Simulation summary

CsCoS$_{2}$ (space group Immm), uniaxially strained by -3.6% along [001]; DFT (PBEsol); volume: 25 Å³ per atom
Pt$_{4}$S$_{3}$Se$_{3}$Te$_{2}$ (space group P3m1), with the lattice vectors of Hf$_{4}$S$_{3}$Se$_{3}$Te$_{2}$; HSE06 hybrid DFT (remark: doubtful: the gap is so narrow that the bands may be crossed or inverted); calculated direct band gap: 0.977 eV
ScBiSe$_{2}$Cl$_{2}$ (space group Cm); r²SCAN+D3(BJ)-ATM; formation energy from the elements: -1.5 eV per atom
VRuIrPt (space group Pmmm); vdW-DF2; volume: 15 Å³ per atom
Rb$_{2}$TeBr$_{6}$ (space group I4/m); DFT (PBEsol); volume: 34 Å³ per atom
BaSrAg2P2 (space group P-3m1), -3.6% biaxial strain in the (0001) plane; M05-2X; calculated direct band gap: 2.738 eV
W$_{2}$Ti$_{2}$Ge$_{3}$Si$_{5}$ (space group P4mm); WC; DOS within ~0.4 eV of E$_{F}$: 0.352 states/eV per atom
Y$_{2}$Pt$_{3}$PdZn$_{2}$ (space group P3m1); r2SCAN meta-GGA; formation energy from the elements: -1.0 eV per atom